Computed values

Zr8HfTiGa2 in I4/mmm / r2SCAN+rVV10+SOC (remark: doubtful: it includes the strain energy of another functional's geometry) / ΔE_mix vs. P4/mmm Zr4TiGa and P4/mmm Zr4HfGa: 1.749 meV/atom